Computed values

Calculations on the (110) surface of CsTiSeS2 (P-1) (3.4 Å film) with HSE (remark: doubtful: the k-mesh, or the interpolation on it, may be too coarse) yield an electron affinity (EA) of 3.16 eV.
Calculations on the (010) surface of Al2AsSb (Pmc21) (21.7 Å film) with optB88-vdW yield an electron affinity (EA) of 4.04 eV.
Calculations on the (101) surface of AuGaSe2 (P42/m) (17.6 Å film) with GGA-PBEsol yield an electron affinity (EA) of 4.07 eV.
Calculations on a thin film exposing the (010) face of Tl2Se5 (ca. 12 Å thick, outermost selenium exchanged for sulfur) with HSE yield an electron affinity (EA) of 4.34 eV.
With HSE, we obtain for an AuTe2Cl(010) slab (#8) (8.0-Å-thick slab) an electron affinity (EA) of 5.51 eV.
With HSE, we obtain for the (001) surface of CsTlF2 (C2/m) (5.4 Å film) an electron affinity (EA) of 1.45 eV.
Calculations on the (111) surface of Na2PdH6 (Fm-3m) (4.2 Å film) with r²SCAN+rVV10 yield an electron affinity (EA) of 1.97 eV.
With LDA, we obtain for a 2D sheet of Te2As2Se an electron affinity (EA) of 4.28 eV.
With v2-sregTM, we obtain for a thin film exposing the (100) face of ScIn4N5 (≈7-Å-thick layer, film plane {310} in the underlying cubic frame, outermost In exchanged for Y) an electron affinity (EA) of 2.99 eV.
Calculations on a SrCaTe4(100) slab (#125) (13.7-Å-thick slab) with N12 yield an electron affinity (EA) of 3.50 eV.
With r²SCAN, we obtain for a Mg2Zn3Se5(100) slab (#119) (6.1-Å-thick slab) an electron affinity (EA) of 3.50 eV.
With HSE, we obtain for the (110) surface of Cu2GeSe3 (Cmc21) (11.7 Å film) an electron affinity (EA) of 4.13 eV.
Calculations on a Lu2Zr2O7(110) slab (#12) (10.9-Å-thick slab) with HSE yield an electron affinity (EA) of 2.53 eV.
Calculations on the (101) surface of RbSrCl2Br (P4/mbm) (4.7 Å film) with LDA yield an electron affinity (EA) of 3.12 eV.
With GGA-PBEsol, we obtain for the (11-20) surface of LuCuO2 (R-3m) (3.4 Å film) an electron affinity (EA) of 2.73 eV.
Calculations on a 2D sheet of AlPSiS with vdW-DF-cx (remark: doubtful) yield an electron affinity (EA) of 4.38 eV.